Formula	Space group	Method	ΔEf [eV/atom]
KNaLaTaO5	P4/nmm, no. 129	DFT (r2SCAN)	-3.00
Rh5AgZn6	Immm, no. 71	DFT (r2SCAN)	-0.41
Ti4Ni2P3	Amm2, no. 38	DFT (PBEsol)	-1.16
La5PSe4	R-3m, no. 166	r2SCAN+rVV10	-2.21